* Ti3Fe9Al4 in P4/mmm: r2SCAN meta-GGA net spin moment 1.04 μB/atom
* orthorhombic VCr<sub>2</sub>C<sub>2</sub> in Cmcm: r2SCAN meta-GGA net spin moment 0.00 μB/atom